Calculated properties

Calculations on an O atom (bonded to 3 In; to 3 In and 1 Zn without the defect; 2.46 Å from the defect) at an O vacancy holding one H (charge -1; as H on metal; the missing O was bonded to 2 In and 1 Ga; nearest metals Ga at 1.8 Å, In at 2.2 Å, In at 2.4 Å, Ga at 3.4 Å and Zn at 3.5 Å) in amorphous In-Ga-Zn-O (In:Ga:Zn = 3:1:2) with r2SCAN (remark: such values missed their lab check; a learned potential made the glass; it may ionize in a larger cell; metals trap two of the electrons, and in HSE06 such forms are almost never as stable as charge +1) yield a ¹⁷O C_Q of 3.88 MHz and an EFG asymmetry parameter η of 0.61.
Calculations on an O atom (bonded to 2 In and 1 Zn; 3.76 Å from the defect) at an O vacancy (charge 0; the missing O was bonded to 3 In and 1 Zn; nearest metals In at 1.5 Å, In at 2.0 Å, In at 2.4 Å, Zn at 2.5 Å and Zn at 3.1 Å) in amorphous InGaZnO4 with r2SCAN (remark: such values missed their lab check; a learned potential made the glass) yield a ¹⁷O C_Q of 4.80 MHz and an EFG asymmetry parameter η of 0.59.
Calculations on an O atom (bonded to 1 In and 3 Zn; 3.56 Å from the defect) at interstitial H (charge -1; as a hydroxyl; nearest metals Zn at 2.3 Å, Ga at 2.3 Å, Zn at 2.6 Å, Zn at 2.7 Å and In at 2.7 Å) in amorphous In-Ga-Zn oxide (In:Ga:Zn = 4:2:3) with HSE06 on r²SCAN geometries (remark: such values missed their lab check; a learned potential made the glass; metals trap two of the electrons, and in HSE06 such forms are almost never as stable as charge +1) yield a ¹⁷O C_Q of -1.22 MHz.
With LAK on r²SCAN geometries, we obtain for an O atom (bonded to 2 In and 1 Ga; 3.15 Å from the defect) at an O vacancy holding one H (charge -1; as H on metal; the missing O was bonded to 3 In and 1 Zn; nearest metals Zn at 1.9 Å, In at 2.2 Å, In at 2.2 Å, In at 2.8 Å and Zn at 3.5 Å) in amorphous In-Ga-Zn-O (In:Ga:Zn = 2:1:1) (remark: such values missed their lab check; a learned potential made the glass; it may ionize in a larger cell; metals trap two of the electrons, and in HSE06 such forms are almost never as stable as charge +1) a ¹⁷O C_Q of 4.67 MHz.
Calculations on an O atom (bonded to 3 Ga; 3.94 Å from the defect) at interstitial H (charge +1; as a hydroxyl; nearest metals Ga at 2.5 Å, Ga at 2.6 Å, Ga at 2.9 Å, Ga at 3.0 Å and Ga at 3.3 Å) in glassy Ga2O3 with r2SCAN (remark: such values missed their lab check; a learned potential made the glass) yield a ¹⁷O C_Q of 5.45 MHz and an EFG asymmetry parameter η of 0.33.
Calculations on an O atom (bonded to 1 In and 2 Ga; 2.78 Å from the defect) at an O vacancy (charge +2; the missing O was bonded to 1 In and 2 Ga; nearest metals Ga at 1.7 Å, Ga at 1.8 Å, In at 2.1 Å, Ga at 3.0 Å and Ga at 3.2 Å) in indium gallium oxide (amorphous, 1 In per 1 Ga) with HSE06 on r²SCAN geometries (remark: such values missed their lab check; a learned potential made the glass) yield a ¹⁷O C_Q of 4.97 MHz.
With LAK on r²SCAN geometries, we obtain for an O atom (bonded to 1 In, 1 Ga and 1 Zn at 1.83 to 2.11 Å) in amorphous In-Ga-Zn-O (In:Ga:Zn = 1:1:4) (pristine structure from quench run 3) (remark: such values missed their lab check; a learned potential made the glass) a ¹⁷O C_Q of 4.42 MHz.
Calculations on an O atom (bonded to 1 In and 3 Zn; 2.85 Å from the defect) at an O vacancy holding one H (charge -1; as H on metal; the missing O was bonded to 2 Ga and 1 Zn; nearest metals Ga at 1.6 Å, Zn at 2.0 Å, In at 3.0 Å, Zn at 3.2 Å and Zn at 3.4 Å) in amorphous In-Ga-Zn-O (In:Ga:Zn = 1:1:2) with LAK on r²SCAN geometries (remark: such values missed their lab check; a learned potential made the glass; it may ionize in a larger cell; metals trap two of the electrons, and in HSE06 such forms are almost never as stable as charge +1; includes a lasting rearrangement of the glass) yield a ¹⁷O C_Q of -2.29 MHz.
With r2SCAN, we obtain for an O atom (bonded to 3 In; 3.83 Å from the defect) at interstitial H (charge -1; as H on metal; nearest metals In at 1.8 Å, In at 2.0 Å, Ga at 2.4 Å, In at 2.9 Å and In at 3.5 Å) in indium gallium oxide (amorphous, 3 In per 1 Ga) (remark: such values missed their lab check; a learned potential made the glass; usually not the lowest form at this charge; includes a lasting rearrangement of the glass) a ¹⁷O C_Q of 6.23 MHz and an EFG asymmetry parameter η of 0.41.
Calculations on an O atom (bonded to 3 In and 1 Zn; 3.10 Å from the defect) at an O vacancy (charge 0; the missing O was bonded to 1 In, 1 Ga and 2 Zn; nearest metals Ga at 1.7 Å, In at 1.9 Å, Zn at 2.0 Å, Zn at 2.6 Å and Ga at 2.8 Å) in amorphous In-Ga-Zn-O (In:Ga:Zn = 2:1:3) with r2SCAN (remark: such values missed their lab check; a learned potential made the glass; it may ionize in a larger cell) yield a ¹⁷O C_Q of 2.87 MHz and an EFG asymmetry parameter η of 0.63.